{"formula": "monoclinic In5Pt2Hf4", "sg": "#10", "case": "-0.75% isotropic strain within the (001) plane", "xc": "DFT-PBEsol", "volume [Å^3/atom]": 20.4}
{"formula": "tetragonal YCaSe2", "sg": "#123", "xc": "SevenNet-l3i5 (machine-learned potential)", "volume [Å^3/atom]": 24.9}
{"formula": "tetragonal Au6TaSb", "sg": "#123", "xc": "HSE12s", "volume [Å^3/atom]": 18.6}
{"formula": "orthorhombic Al8Cu3NiRu4", "sg": "#38", "xc": "optPBE-vdW", "volume [Å^3/atom]": 13.4}
{"formula": "Zr12AlSi5C6", "sg": "P-62m", "xc": "PET-OMAD-S (machine-learned potential)", "volume [Å^3/atom]": 15.9}
{"formula": "Ta2MoWSi2C6", "sg": "Cm", "xc": "DFT-PBEsol", "volume [Å^3/atom]": 12.2}
{"formula": "KBi2NbO6", "sg": "C2/m", "xc": "DFT-PBEsol", "volume [Å^3/atom]": 15.3}
{"formula": "cubic MoAu2O4", "sg": "#227", "xc": "DFT-r2SCAN", "volume [Å^3/atom]": 14.9}